1. monoclinic CuCdGaS3 (Cm, monoclinic): derived from DFT (r²SCAN) band gap of the r2SCAN run from which G0W0 starts 0.61 eV